First-principles data

Task: estimate the r2SCAN+rVV10 result for the W/o-Hf0.5Zr0.5O2/W stack in short circuit ((001)-oriented Pca2_1 film, (110)-oriented metal) (8 cation planes thick, ordered alloy, bcc W strained to fit the film, single domain, polarization counted from cubic fluorite, with Ga in place of all the outermost cations and 1/2 O removed for each outermost cation at its top interface, polarized away from the top interface) (remark: not checked against measurements; an interface reacted).
Answer: out-of-plane internal field E_int in the film (positive if parallel to the polarization) -5.0 MV/cm

Task: estimate the LDA on r2SCAN+rVV10 geometries result for a capacitor at V = 0 (film: wurtzite Zn0.67Mg0.33O (0001), both electrodes: HfN (111) with Hf termination) (rock-salt HfN contacts strained to fit a film 8 cation layers thick, ordered alloy with the less common cation in zigzag chains, single polarization domain) (remark: not checked against measurements; an interface reacted; carriers spilled into the film in r2SCAN+rVV10, so barriers and fields reflect a pinned band edge, not the interface).
Answer: out-of-plane internal field E_int in the film (positive if parallel to the polarization) -4.0 MV/cm

Task: estimate the r2SCAN+rVV10 result for a shorted capacitor of tetragonal (P42/nmc) HfO2 (100) between O-ended RuO2(100) electrodes (8 cation planes thick, clamped to the polar phase's lattice, pseudocubic indices, fourfold axis in the plane along the polar phase's long axis, rutile RuO2 strained to fit the film, abrupt single-domain model) (remark: not checked against measurements; the film's middle turned polar; an electrode reconstructed).
Answer: electric field across the film thickness (magnitude) 0.4 MV/cm

Q: What does LDA on r2SCAN+rVV10 geometries give for a shorted capacitor of wurtzite GaN (0001) between V(110) electrodes (8 cation planes thick, bcc V strained to fit the film, single domain) (remark: not checked against measurements; an interface reacted; a band edge is near the Fermi level in r2SCAN+rVV10, so carriers may spill into the film)?
A: The out-of-plane internal field E_int in the film (positive if parallel to the polarization) is 5.7 MV/cm.

Task: estimate the r2SCAN+rVV10 result for the Ru/o-Hf0.5Zr0.5O2/Ru stack in short circuit ((111)-oriented Pca2_1 film, (0001)-oriented metal) (6 cation planes thick, ordered alloy, hcp Ru strained to fit the film, abrupt single-domain model, polarization counted from cubic fluorite, with Zn in place of all the outermost cations and 1 O removed for each outermost cation at its top interface, polarized away from the top interface) (remark: not checked against measurements).
Answer: out-of-plane internal field E_int in the film (positive if parallel to the polarization) -6.8 MV/cm

Q: What does PBEsol on r2SCAN+rVV10 geometries give for a metal-ferroelectric-metal stack of (111)-oriented Pca2_1 Hf0.5Zr0.5O2 and Rh(111) electrodes at zero bias (6 cation planes thick, ordered alloy, fcc Rh strained to fit the film, abrupt single-domain model, polarization counted from cubic fluorite, with 1/2 O added and 1/2 H added for each outermost cation at its top interface, polarized away from the top interface) (remark: not checked against measurements)?
A: The out-of-plane internal field E_int in the film (positive if parallel to the polarization) is -0.5 MV/cm.

Q: What does RPBE on r2SCAN+rVV10 geometries give for the Mo/o-Hf0.5Zr0.5O2/Mo stack in short circuit ((001)-oriented Pca2_1 film, (110)-oriented metal) (8-cation-layer film, cation-ordered, strained bcc Mo electrodes matching the film, abrupt single domain, cubic fluorite taken as zero polarization, Pt in place of Mo in the top electrode's first plane, the top interface at the head of P) (remark: not checked against measurements; an electrode reconstructed)?
A: The out-of-plane internal field E_int in the film (positive if parallel to the polarization) is 7.5 MV/cm.